Simulation summary

reactant complex of the gas-phase reaction Ru(C2H5)Cp(CO)2 + Si(NH2)(OSiH3)3 → Ru(NH2)Cp(CO)2 + Si(OSiH3)3(CH2CH3), singlet; second reactant: a molecular model of an amino group on oxide; surface modeled: silicon oxynitride by ωB97X-D3(BJ) -> entropy at 298 K and 1 bar relative to the separated reactants -204.7 J/(mol K), total Hirshfeld charge on the first reactant's atoms 0.08 e
clean Cu(111), O atom (in CO; bonded to C) of the adsorbed product of the step CoCp(CO)2 → Co(C5H5)(CO)* + CO*, areal coverage of 1.14 per square nanometer by RPBE ΔSCF on r2SCAN+rVV10 geometries (remark: its lab check passed, but had no case like this; not fully relaxed in its magnetic state; the product may have lower forms) -> core-level O 1s binding energy (from the Fermi level, calibrated to one measured line) 531.38 eV